Simulation summary

formula & symmetry & case & theory & remark & result \\
\hline
pristine Ru(0001) & - & tricarbonyl(trimethylenemethane)ruthenium adsorbed on a full inhibitor layer of 1,2,4-triazole (bound by triazole → C2H3N3*; 3.8 per nm²), supercell area of 1.57 nm² & r2SCAN+rVV10 & not checked against measurements; the adsorbed precursor has a lower state, perhaps behind a barrier & molecular adsorption energy, E(surface + molecule) − E(surface) − E(molecule) -0.73 eV \\
hydroxylated α-cristobalite SiO$_2$(101) (single silanols, 4.9 OH/nm²) & - & Ru atom (in C7H11Ru; bonded to 5 C, and to 2 O of the surface) of the adsorbed product of the step O-H* + Ru(EtCp)(dmpd) → O-Ru(dmpd)* + EtCpH (dmpd = 2,4-dimethylpentadienyl), at a coverage of 0.61/nm² & HSE06 ΔSCF on r2SCAN+rVV10 geometries & not checked against measurements; the product may have lower forms; less sure for a transition metal in a compound & core-level Ru 3d5/2 binding-energy shift (relative to Ru bonded to 10 C in gaseous Ru(EtCp)(dmpd)) 1.01 eV \\
pristine α-Al$_2$O$_3$(0001) & - & C atom (bonded to H and 2 C; C-C 1.40 to 1.41 Å; one of 2 alike) of intact adsorbed ZrCp(NMe2)3, at a coverage of 0.73/nm² & PBEsol ΔSCF on r2SCAN+rVV10 geometries & not checked against measurements; partly dissociated, with a bond stretched by over 18%; at best metastable, as a reacted form is lower & core-level C 1s binding-energy shift (relative to C bonded to H, 2 C and Zr in gaseous ZrCp(NMe2)3) -0.44 eV \\
H/Ge(100)-(2×1) at one H per dimer atom & - & reaction Ge-H* + SiH2Cl2 → Ge-SiH2Cl* + HCl, A = 1.28 nm², P = 10 Pa & transition-state theory on ωB97M-V//r2SCAN+rVV10 & r2SCAN+rVV10 missed its lab check on sticking probabilities; with estimated vibrations & log10 of the net rate per site in s⁻¹ at 150 °C, for this reaction in the absence of competing ones -18.2; log10 of the net rate per site in s⁻¹ at 250 °C, for this reaction in the absence of competing ones -14.6; log10 of the net rate per site in s⁻¹ at 350 °C, for this reaction in the absence of competing ones -12.1; log10 of the net rate per site in s⁻¹ at 450 °C, for this reaction in the absence of competing ones -10.3 \\
the reaction PO* → O* + P* on Mo(110) & - & - & harmonic transition-state theory on RPBE//rev-vdW-DF2 & - & log10 of the forward rate coefficient in s⁻¹ at 200 °C 11.8; log10 of the forward rate coefficient in s⁻¹ at 300 °C 12.0; log10 of the forward rate coefficient in s⁻¹ at 400 °C 12.2; log₁₀(k_−1/s⁻¹), reverse step, per site with θ = 1 for each reacting adsorbate, T = 300 °C -3.5 \\
amorphous HfO$_2$ with 6.7×10¹⁴ OH/cm² & - & reaction [C5H9O2]* + HfCp(NMe2)3 → NMe2* + [C5H9O2]Hf(C5H5)(NMe2)2* (HfCp(NMe2)3 = (cyclopentadienyl)tris(dimethylamido)hafnium) at a full inhibitor layer of pivalic acid (bound by tBuCOOH + OH* → C5H9O2* + H2O; 3.3 per nm²), less one molecule per cell,, A = 1.19 nm², P = 10 Pa & transition-state theory on ωB97M-V//r2SCAN+rVV10 & not checked against measurements; an unconfirmed saddle; one patch of a glass that a learned potential made; with estimated vibrations & Arrhenius activation energy for reaction from the adsorbed state (250 °C) 1.89 eV; base-10 logarithm of the unimolecular rate constant from the adsorbed state in s⁻¹ at 250 °C -8.7; log10 of the reactive sticking coefficient at 250 °C -16.7 \\
an O vacancy near the interface of SiO2 on Si(111) & - & 5.6 Å into the amorphous SiO2 from interface 2, at a site bonded to 2 Si & HSE & one site in one model & integrated spin density in charge state 0 0.00 μB; d(Si–Si), shortest across the vacancy in the 0 charge state 2.45 Å \\
F_i in a-In-Ga-Zn-O (In:Ga:Zn = 1:3:6) & - & fluoride site in the -1 state, F bound to 3 Zn (2.00, 2.14, 2.30 Å), E$_F$ at the CB edge, vs. ½F$_2$ & r²SCAN & a learned potential made the glass; not checked against measurements; one site in one model & energy of formation for charge state -1 -3.51 eV \\
TiBr$_4$ on mono-Cl-terminated Si(100)-(2×1), both dimer atoms carrying one Cl each & - & molecularly adsorbed at 0.85 per nm² & rev-vdW-DF2//r2SCAN+rVV10 & not checked against measurements & E$_{ads}$ (negative for stable adsorption) -0.31 eV \\
a free-standing (111) film of 6 cation layers cut from monoclinic (P21/c) ZrO2 & - & bare & one-shot HSE06 on r2SCAN+rVV10 orbitals and geometries & not checked against measurements & surface formation energy (mean of both faces) 1.24 J/m²; energy above the bulk monoclinic (P21/c) polymorph 319.7 meV per cation \\
gaseous SbEtCl2 & - & name: dichloro(ethyl)antimony & r2SCAN-D4//ωB97X-D3(BJ) & not checked against measurements & IE_v 9.15 eV; AIE 8.83 eV; AEA 1.65 eV; VDE of the anion 3.16 eV \\
wurtzite GaN containing 8.33 at.% boron relative to total cations & - & (0001)-oriented film at 0% biaxial strain, single Ga$_{44}$B$_4$N$_{48}$ special quasirandom structure & r2SCAN+rVV10 & not checked against measurements & static dielectric constant in the c-plane, strain-clamped 9.74; κ$_{33}$ (static, fixed strain) 10.92 \\
pristine W(110) & - & reaction Hf(OtBu)4 → C16H35HfO4* + H* (by C-H scission; Hf(OtBu)4 = tetrakis(tert-butoxo)hafnium) at a full inhibitor layer of acetic acid (bound by AcOH → C2H3O2* + ½ H2; 7.4 per nm²), supercell area of 1.48 nm² & rev-vdW-DF2//r2SCAN+rVV10 & not checked against measurements; from a constrained structure, not a true saddle; the inhibitors move aside, over an unknown barrier & transition-state energy referenced to the reactants at infinite separation 5.03 eV; E$_{TS}$ − E$_{IS}$, with the adsorbed state as initial state (IS) 5.65 eV; shift of the transition-state energy by the inhibitor, inhibited less uninhibited surface, each at its best site 7.26 eV \\
perovskite SrTiO3 with 4 Ca for Sr in 8 formula units & - & one quasi-random cell, (110) film clamped to the lattice of SrRuO3, space group Pm, pseudocubic axes a ≤ b, single domain at 0 K and fixed strain & DFT-LDA & the same calculation in r2SCAN+rVV10 missed its lab check; the perovskite cell's tilts and polarity may come from its cation order; a very soft mode makes the permittivity uncertain normal to the film; functionals give different space groups; for one orientation of the dopants; the cell is polar, so this may be a frozen ferroelectric's response; omits the quantum motion that keeps real SrTiO3 non-polar & static relative permittivity ε$_r$ (lowest principal value) 45.0; middle eigenvalue of the static dielectric tensor 212; static dielectric constant κ along the highest-permittivity principal axis 436 \\
S substituting for Ti at the (101) twin boundary in C54 TiSi2 & - & 2.49 solute atoms per nm², with a the shortest axis and c the longest & PBEsol + Landauer transport & the same calculation in r2SCAN missed its lab check on pure metals' clean boundaries; the solute changed the boundary's structure; may not be converged & change in specific resistance relative to the clean grain boundary 0.452 fΩ m²; area-specific resistance 1.42 fΩ m²; mean electron reflection probability 47.8 %; area-normalized Landauer conductance 0.3360 ×10¹⁵ S/m² \\
acac adlayer on Ni/Si-terminated NiSi(111) & - & 1.16 nm² cell, acac: acetylacetonate & rev-vdW-DF2 & a wider cell binds a lone adsorbate more strongly & work function at an adsorbate density of 0.9 nm⁻² 4.01 eV; Bader net charge per adsorbed species (mean) at 0.9/nm² -1.96 e \\
cubic GaP & F$\bar{4}$3m & antimony on a phosphorus site at an antiphase domain boundary lying on (110), after in-plane rigid-body translation from the ideal configuration, in the 0 charge state & HSE06 on r2SCAN geometries (VASP) & not checked against measurements; the reference site may not be converged & E$_{seg}$ at the site nearest the fault plane, negative for binding -0.187 eV \\
P-doped amorphous SiO2 (PSG) with eight Si atoms for every P atom (simulation cell Si$_{32}$P$_4$O$_{74}$) & - & reaction Si-O + H2 → Si-H + H-O of one molecule with one Si-O bond, in the transition-state structure for one 1.63 Å bond of the attacked SiO4 unit, selected for a low-energy TS, the leaving O bridging 2 Si at an angle of 132° & r2SCAN+rVV10 & the glass is a bond-switching model & Bader charge on the attacked Si atom 3.21 e; QTAIM charge of the leaving O atom -1.52 e; Bader charge of the molecule-derived attacking H -0.49 e; net Bader charge on the transferring H 0.44 e \\
Al8Mo3 & C2/m & antisite disorder, long-range order parameter 0.75, where 1 is ordered and 0 random & r2SCAN on PBEsol geometries & a cell changed shape, which a film might not allow & approximate percentage of the projected density of states at E$_F$ on Al atoms 13 %; approximate percentage of the projected density of states at E$_F$ on Mo atoms 87 % \\
wurtzite AlN & - & Al interstitial, charge 0, spin 1/2, about Cs symmetry, nucleus: N with 5 Al at 1.94 to 2.12 Å, 3.82 Å from the atom with the most spin, mean of 2 alike & HSE & - & ¹⁴N A-tensor eigenvalue of smallest magnitude 16.3 MHz; intermediate-magnitude principal value of the ¹⁴N hyperfine tensor 16.5 MHz; largest-magnitude principal component of the nitrogen-14 hyperfine interaction 19.2 MHz; core polarisation term of the ¹⁴N isotropic HFCC -0.44 MHz \\
clean Ru(0001) vs. amorphous SiO$_2$ with 4.1 OH/nm² & - & initial uptake of (1-ethyl-1,4-cyclohexadiene)(ethylbenzene)ruthenium after the inhibitor aniline (100 Pa; a full layer wherever it stays), under 10 Pa of precursor & transition-state theory on r2SCAN+rVV10 (no better than guessing on published processes) & this method missed its lab check on sticking probabilities; first steps on ideal surfaces, not a film's selectivity; one patch of a glass that a learned potential made; the limits are for a further step that takes 1 s or no time; the reference surface relaxed to a lower form; the slab has a lower form; this approach missed its lab check on selectivity; uptake on Ru(0001) is rough; uptake on SiO2 is rough & lower bound on log10 of the ratio of uptake rates, Ru(0001) to SiO$_2$, at 150 °C -9.1; lower bound on log10 of the ratio of uptake rates, Ru(0001) to SiO$_2$, at 250 °C -7.9; lower bound on log10 of the ratio of uptake rates, Ru(0001) to SiO$_2$, at 350 °C -6.6; orders of magnitude by which uptake on Ru(0001) is faster than on SiO$_2$ at 150 °C, upper limit -4.8; orders of magnitude by which uptake on Ru(0001) is faster than on SiO$_2$ at 250 °C, upper limit -0.7; orders of magnitude by which uptake on Ru(0001) is faster than on SiO$_2$ at 350 °C, upper limit 1.0 \\
amorphous In-Ga-Zn oxide (In:Ga:Zn = 5:1:3) & - & Zn atom (bonded to 4 O at 1.92 to 2.00 Å), defect-free, quenched sample 3 & r2SCAN with semicore states & such values missed their lab check; a learned potential made the glass & ⁶⁷Zn quadrupole coupling constant (C_Q) 16.4 MHz \\
Hf & P63/mmc & dissolved Co & optB86b-vdW on r2SCAN geometries & the same calculation in r2SCAN missed its lab check on differences between solutes; this route is in doubt & equilibrium E$_a$ for diffusion via vacancies, from the ground-state site 2.97 eV \\
V_O near the interface of SiO$_2$ and Si$_3$N$_4$, with SiO$_2$ on top & - & site in the amorphous Si$_3$N$_4$ film, 0.4 Å off interface 2, CN = 2 (Si) & HSE & one site in one model; a metastable level; this method missed its lab check & E(+2/+1) − E$_V$, with E$_V$ of amorphous Si$_3$N$_4$ 1.17 eV; E$_C$ − E$_t$ (+2/+1, a-Si$_3$N$_4$) 3.28 eV; E(+2/+1) − E$_V$, with E$_V$ of amorphous SiO$_2$ 3.50 eV; E$_C$ − E$_t$ (+2/+1, a-SiO$_2$) 3.98 eV \\
HfO$_2$/SiO$_2$ bilayer on (001) silicon & - & Si atom (bonded to 1 H at 1.49 Å and 3 Si at 2.37 to 2.43 Å; 0.5 Å into the Si from the Si/SiO2 interface at the channel's upper face) in a stack & PBEsol ΔSCF on HSE06 geometries & atoms' shifts narrowly missed their lab check; one small model of the interface; the frozen core made Si's shifts 12% too large in test molecules & Si 2p chemical shift from the average binding energy in the bulk-like region of the elemental Si 0.20 eV; initial-state Si 2p CLS (vs. Si interior average) -0.01 eV; electronic relaxation contribution to the Si 2p BE shift from the average over interior atoms of the silicon layer 0.21 eV \\
β-Si$_3$N$_4$ & - & defect pair of a vacancy on the N sublattice and a C dopant on a Si site, charge -2, spin 1/2, on the N site with 3 Si at a mean 1.74 Å, about C1 symmetry, nucleus: Si with 4 N at 1.73 to 1.76 Å, 2.9 Å from the atom with the most spin & r2SCAN on HSE06 geometries & - & spin density integrated over the atom's Voronoi cell 0.017 electrons \\
polar orthorhombic (Pca21) ZrO2 with Al on 3.12% of the cation sites, Sc on 3.12% of the cation sites and compensating vacancies on 1.56% of the O sites & - & stress-free, one quasi-random Zr30AlScO63 cell & r2SCAN+rVV10 & - & mean net Bader charge of Al 2.59 e; mean net Bader charge of Zr 2.69 e; mean net Bader charge of Sc 2.13 e; mean net Bader charge of O -1.35 e \\
Pca2₁ Hf$_{0.5}$Zr$_{0.5}$O$_2$ with 3.12% Ca on cation sites, compensated by vacancies on 1.56% of O sites & - & (111) film, +3% biaxial strain, Zr$_{16}$Hf$_{15}$CaO$_{63}$ SQS cell, single domain, axis 1 = long axis, axis 3 ∥ P (fluorite reference) & GGA-PBEsol & not checked against measurements & substrate-clamped piezoelectric constant d$_{33}$,f in the out-of-plane direction 3.66 pm/V \\
O-deficient site (V_O) with added H close to the a-Al$_2$O$_3$/a-InGaZnO$_4$ interface & - & z = 0.7 Å into amorphous InGaZnO$_4$, with z = 0 at interface 2 & HSE & one site in one model; shallow levels aren't counted; the passivant doesn't stay bonded at the defect & q for E$_{VBM}$ ≤ E$_F$ ≤ E$_{CBM}$ in a-InGaZnO$_4$ 3 e \\
SrTiO$_3$ (perovskite, 8 f.u. cell, 1 Sn in place of Ti) & - & stress-free, space group R3, pseudocubic axes a ≤ b ≤ c, single domain at 0 K and fixed strain & r2SCAN+rVV10 with PBEsol's Born charges and ε∞ & this method missed its lab check; seems to include a switch that may be irreversible; the cell is polar, so this may be a frozen ferroelectric's response; omits the quantum motion that keeps real SrTiO3 non-polar & ΔD/(ε$_0$ ΔE) along c between E = ±1 MV/cm 205; change in c-axis polarization on applying 1 MV/cm along c with the stiffer polarity 7.89 μC/cm²; volumetric energy density stored at a c-axis bias of 1 MV/cm of the stiffer polarity 3.38 J/cm³; dielectric polarization induced by a c-axis bias of 1 MV/cm of the softer polarity 28.15 μC/cm²; stored energy density at 1 MV/cm along c (softer field polarity) 5.65 J/cm³ \\
interstitial F at the Σ5 (310)[001] symmetric tilt grain boundary in fluorite CoSi2 & - & segregant areal density 1.12 nm^-2 & r2SCAN + Landauer transport & this method missed its lab check on pure metals' clean boundaries; a lower structure may exist; may not be converged & change in specific resistance relative to the clean grain boundary 0.7 fΩ m²; area-specific resistance 3.05 fΩ m²; mean electron reflection probability 70.8 %; area-normalized Landauer conductance 0.2322 ×10¹⁵ S/m² \\
cubic LiMgAuSn & F$\bar{4}$3m & r2SCAN-relaxed structure & HSE06 + Boltzmann transport with a constant relaxation time & the same calculation in r2SCAN missed its lab check on Hall coefficients for a constant mean free path; the lattice has imaginary phonons at 295 K in one or more functionals & ordinary R$_H$ (295 K, B → 0) 10.9 ×10⁻¹⁰ m³/C \\